Calculated properties

Task: estimate the HISS result for N on O's site near the interface of SiO2 on the polar faces of Al0.25Ga0.75N (1.2 Å into the amorphous SiO2 from interface 2, the N face, (000-1), of Al0.25Ga0.75N against SiO2, at a site bonded to 2 Si) (remark: one site in one model; includes a wider rearrangement of the stack; not converged with the cell's size; the same calculation in HSE06 missed its lab check).
Answer: Et − Ev (+2/+1), Al0.25Ga0.75N 0.87 eV and Et − Ev (+1/-1), Al0.25Ga0.75N 2.71 eV

Task: estimate the HSE06 result for interstitial hydrogen near the interfaces of Si3N4 with the two polar faces of Al0.25Ga0.75N (2.0 Å into the amorphous Si3N4 from interface 2, the N face, (000-1), of Al0.25Ga0.75N against Si3N4, bonded to 1 N at charge +1, bonded to 1 N at charge -1) (remark: one site in one model; includes a wider rearrangement of the stack; the defect moves or rebonds away from this site; the H stays a proton, with its electrons on the stack's own atoms; not converged with the cell's size; this method missed its lab check).
Answer: Et − Ev (+1/-1), Al0.25Ga0.75N 2.47 eV, distance below the Al0.25Ga0.75N CBM of the Fermi level at which charge states +1 and -1 have equal formation energy 1.25 eV, Et − Ev (+1/-1), a-Si3N4 1.90 eV and thermodynamic transition level (+1/-1), energy below the conduction band minimum of amorphous Si3N4 2.55 eV

Task: estimate the HSE06 result for Ga substituting for Al near the interface of Al2O3 on Al0.25Ga0.75N(0001) (1.7 Å into the amorphous Al2O3 from interface 1, the Ga face, (0001), of Al0.25Ga0.75N against Al2O3, at a site bonded to 5 O) (remark: one site in one model; one charge is only metastable; this method missed its lab check).
Answer: Et − Ev (0/-1), Al0.25Ga0.75N 4.71 eV, distance below the Al0.25Ga0.75N CBM of the Fermi level at which charge states 0 and -1 have equal formation energy -1.00 eV, Et − Ev (0/-1), a-Al2O3 5.07 eV and thermodynamic transition level (0/-1), energy below the conduction band minimum of amorphous Al2O3 0.36 eV